{"compound": "orthorhombic Ba2Lu2O5", "space_group": "Ima2", "system": "+1.5% biaxial strain in the (100) plane", "method": "DFT (r2SCAN)", "remark": "doubtful", "directional harmonic mean hole mass ⟨1/m_h*⟩⁻¹ [m0]": 0.911}
{"compound": "cubic ordered Cs0.75Na0.25NbO3", "space_group": "Im-3m", "method": "r2SCAN+rVV10", "remark": "doubtful", "directional harmonic mean hole mass ⟨1/m_h*⟩⁻¹ [m0]": 1.167}
{"compound": "CsRbAg6Te4", "space_group": "C2/m", "system": "+1.6% uniaxial strain along [001], other dimensions held", "method": "DFT-LDA", "remark": "doubtful: the result may have an error that comes from the set-up or the analysis", "directional harmonic mean hole mass ⟨1/m_h*⟩⁻¹ [m0]": 0.596}
{"compound": "cubic ordered ZrRhSb0.25As0.75", "space_group": "P-43m", "system": "-0.75% uniaxial strain along [001]", "method": "DFT (PBEsol)", "directional harmonic mean hole mass ⟨1/m_h*⟩⁻¹ [m0]": 0.394, "E_strain [meV/atom]": 0.513, "stress along the uniaxial loading direction (positive for tension) [GPa]": -1.121}
{"compound": "triclinic C16H11N3", "space_group": "P-1", "system": "at 2 GPa", "method": "DFT-LDA", "directional harmonic mean hole mass ⟨1/m_h*⟩⁻¹ [m0]": 1.782}
{"compound": "triclinic C3Se8", "space_group": "P-1", "method": "r2SCAN+D3(BJ)", "directional harmonic mean hole mass ⟨1/m_h*⟩⁻¹ [m0]": 1.050}
{"compound": "trigonal ordered Ba0.5Sr0.5Al2O4", "space_group": "P-31m", "method": "DFT (PBEsol)", "directional harmonic mean hole mass ⟨1/m_h*⟩⁻¹ [m0]": 2.166, "G_H [GPa]": 50.13, "polycrystalline Young's modulus (Hill) [GPa]": 129.5, "elastic stiffness constant C11 [GPa]": 190.4, "elastic stiffness constant C12 [GPa]": 93.03}
{"compound": "LaYScAlO6", "space_group": "R3", "system": "-1.5% uniaxial strain along [11-20]", "method": "r2SCAN+rVV10", "remark": "doubtful", "directional harmonic mean hole mass ⟨1/m_h*⟩⁻¹ [m0]": 1.832}
{"compound": "B2CS", "space_group": "I-42d", "method": "AM05", "directional harmonic mean hole mass ⟨1/m_h*⟩⁻¹ [m0]": 0.333}
{"compound": "orthorhombic Rb3SbO4", "space_group": "Imm2", "system": "on the lattice of Cs3SbO4", "method": "hybrid DFT (HSE06)", "remark": "doubtful", "directional harmonic mean hole mass ⟨1/m_h*⟩⁻¹ [m0]": 4.603}
{"compound": "trigonal BaAlGeH", "space_group": "P3m1", "system": "+0.5% uniaxial strain along [0001]", "method": "TASK", "directional harmonic mean hole mass ⟨1/m_h*⟩⁻¹ [m0]": 1.038}
{"compound": "GaAl2As3", "space_group": "P3m1", "system": "+1.2% biaxial strain in the (0001) plane", "method": "MGGAC", "directional harmonic mean hole mass ⟨1/m_h*⟩⁻¹ [m0]": 0.304}
{"compound": "monoclinic Mg3SnSi2O8", "space_group": "C2/m", "system": "+1% biaxial strain in the (100) plane", "method": "DFT (PBEsol)", "directional harmonic mean hole mass ⟨1/m_h*⟩⁻¹ [m0]": 2.355, "E_strain [meV/atom]": 1.345, "average in-plane normal stress (+ tensile, − compressive) [GPa]": 1.889}
{"compound": "monoclinic ordered Cd0.2Zn0.8Se0.6Te0.4", "space_group": "Cm", "system": "+1.6% biaxial strain in the (001) plane, other dimensions held", "method": "DFT (PBEsol)", "remark": "doubtful", "directional harmonic mean hole mass ⟨1/m_h*⟩⁻¹ [m0]": 0.180}
{"compound": "rhombohedral YAlCO", "space_group": "R-3m", "system": "-2.4% uniaxial strain along [11-20]", "method": "DFT (r2SCAN)", "directional harmonic mean hole mass ⟨1/m_h*⟩⁻¹ [m0]": 0.432, "E_strain [meV/atom]": 7.040, "stress along the uniaxial loading direction (positive for tension) [GPa]": -6.939}
{"compound": "monoclinic BaTa2O6", "space_group": "C2/m", "method": "DFT (PBEsol)", "directional harmonic mean hole mass ⟨1/m_h*⟩⁻¹ [m0]": 1.249}
{"compound": "LiAlS2", "space_group": "I-42d", "method": "DFT (r2SCAN)", "directional harmonic mean hole mass ⟨1/m_h*⟩⁻¹ [m0]": 0.759, "G_H [GPa]": 24.12, "polycrystalline Young's modulus (Hill) [GPa]": 62.17, "elastic stiffness constant C11 [GPa]": 71.08, "elastic stiffness constant C12 [GPa]": 30.02}
{"compound": "HfWO5", "space_group": "Pm", "system": "+2% biaxial strain in the (001) plane, other dimensions held", "method": "DFT (r2SCAN)", "directional harmonic mean hole mass ⟨1/m_h*⟩⁻¹ [m0]": 2.506, "E_strain [meV/atom]": 13.32, "average in-plane normal stress (+ tensile, − compressive) [GPa]": 8.364}
{"compound": "tetragonal Al3Sc2In2N7", "space_group": "I4/mmm", "system": "+1.5% biaxial strain in the (001) plane, other dimensions held", "method": "DFT (r2SCAN)", "directional harmonic mean hole mass ⟨1/m_h*⟩⁻¹ [m0]": 0.595, "E_strain [meV/atom]": 6.455, "average in-plane normal stress (+ tensile, − compressive) [GPa]": 6.604}
{"compound": "monoclinic HgN3", "space_group": "P21/c", "system": "at 1.5 GPa", "method": "r2SCAN+D3(BJ)", "directional harmonic mean hole mass ⟨1/m_h*⟩⁻¹ [m0]": 0.684}
{"compound": "hexagonal Sc3CuSnSe7", "space_group": "P63", "method": "DFT (r2SCAN)", "directional harmonic mean hole mass ⟨1/m_h*⟩⁻¹ [m0]": 0.772}
{"compound": "GaAlAs2", "space_group": "P3m1", "system": "on the lattice of GaAlP2", "method": "DFT (PBEsol)", "directional harmonic mean hole mass ⟨1/m_h*⟩⁻¹ [m0]": 0.239}
{"compound": "monoclinic B8AsP3Sb4", "space_group": "C2", "method": "SOGGA11", "directional harmonic mean hole mass ⟨1/m_h*⟩⁻¹ [m0]": 0.275}
{"compound": "orthorhombic Ga2SiO5", "space_group": "Pnma", "system": "at 3 GPa", "method": "DFT (r2SCAN)", "directional harmonic mean hole mass ⟨1/m_h*⟩⁻¹ [m0]": 3.025}